When the neutral carbon vacancy (next to 5 Hf and 1 Zr) in ordered Hf0.75Zr0.25C (space group P4/mmm) (32-atom simulation cell) is calculated with r2SCAN+SOC, the density of states within about 0.4 eV of the Fermi energy is 0.175 states/eV per atom.

When V substituting for Zr (next to 12 Al, 3 Y and 1 Zr) in YZr3Al8 (space group P3m1) (1 in 9) is calculated with HSE06 (remark: doubtful: it includes the strain energy of another functional's geometry), the substitution energy is 0.8 eV.

We ran MACE-MPA-0 (machine-learned potential) on substitutional phosphorus on the oxygen site (site 1 of 9) in La4LuScO9 (space group Cm) (substituted fraction x = 1/18) and found that its substitution energy is 5.5 eV.

When substitutional nitrogen on the oxygen site (site 3 of 4) in Bi2GeO5 (space group Cm) (substituted fraction x = 1/20) is calculated with AM05, the net spin magnetisation per cell is 1 μB and the highest spin moment of any atom is 0.374 μB.

We ran HSE06 on SrMg2Pt (space group Cmcm) and found that its calculated band gap E_g is 0.0 eV.

When the neutral bromine vacancy in ordered NaBr0.25I0.75 (space group Pm-3m) (32-atom simulation cell) is calculated with vdW-DF, the net spin magnetisation per cell is 0.926 μB and the highest spin moment of any atom is 0.116 μB.

We ran HSE06+D3(BJ) on AgAuP2O4 (space group Pm) (remark: doubtful: it includes the strain energy of another functional's geometry) and found that its heat of formation is -1.1 eV atom⁻¹.

When the neutral chromium vacancy in Zn2Cr3GaSe8 (space group R-3m) (relative to the pure elements, supercell of 28 atoms) is calculated with r2SCAN+rVV10 (remark: not the ground state), the formation enthalpy is 4.5 eV.

We ran r²SCAN on substitutional gallium on the tin site in Mg2Sn2GeO8 (space group C2/m) (substituted fraction x = 1/4) and found that its substitution energy is 1.2 eV.

When the (10-10) surface of Ti3Pd3Ge2Si (space group P-62m) (17.0 Å film) is calculated with PBEsol, the surface formation energy is 2.2 J/m².

We ran HSE06 on the neutral oxygen vacancy (next to 2 Al and 1 Nb) in AlNbO4 (aluminum niobate) (space group P2/c) (relative to the pure elements, supercell of 48 atoms) (remark: doubtful: it includes the strain energy of another functional's geometry) and found that its formation enthalpy is 5.8 eV.

When the KNa2P(100) surface (space group Pmmn) (film thickness 4.9 Å) is calculated with TASK, the ionisation energy is 1.9 eV.